At the r2SCAN level, ilmenite-type NaNbO3 (space group R-3) shows a hole effective mass in the ab plane of 3.4 mₑ and a c-axis hole mass m<sub>h</sub>,c of 18 mₑ.